Calculated properties

* hexagonal CaCu2Al (#194), compare: mixture: PBEsol against the same mixture relaxed again PBEsol energy relative to the mixture of competing phases 3 meV/atom
* Ti3ON (R-3), compare: mixture: PBEsol against the same mixture relaxed again PBEsol energy relative to the mixture of competing phases 25 meV/atom
* Ni3InGa2 (P6/mmm), compare: mixture: PBEsol against the same mixture PBEsol energy relative to the mixture of competing phases 6 meV/atom
* hexagonal Ni3InGe2 (#191), compare: mixture: PBEsol against the same mixture relaxed again PBEsol energy relative to the mixture of competing phases -6 meV/atom
* hexagonal NiMoN2 (#194), compare: mixture: PBEsol against the same mixture relaxed again PBEsol energy relative to the mixture of competing phases 80 meV/atom
* rhombohedral Pb4Bi2Te (#166), compare: mixture: PBEsol against the same mixture relaxed again PBEsol energy relative to the mixture of competing phases 68 meV/atom
* orthorhombic Li3SnGe2 (#63), compare: mixture: PBEsol against the same mixture relaxed again PBEsol energy relative to the mixture of competing phases 71 meV/atom
* monoclinic Cu2Ta4O11 (#15), compare: mixture: PBEsol against the same mixture relaxed again PBEsol energy relative to the mixture of competing phases 28 meV/atom
* hexagonal HfO (#189), compare: mixture: PBEsol against the same mixture relaxed again PBEsol energy relative to the mixture of competing phases 28 meV/atom
* cubic DyCu2In (#225), compare: mixture: PBEsol against the same mixture PBEsol energy relative to the mixture of competing phases 27 meV/atom
* monoclinic Dy6MgSc2HfS14 (#10), compare: mixture: PBEsol against the same mixture relaxed again PBEsol energy relative to the mixture of competing phases 27 meV/atom
* ZnAlSbTe (R3m), compare: mixture: PBEsol against the same mixture relaxed again PBEsol energy relative to the mixture of competing phases 8 meV/atom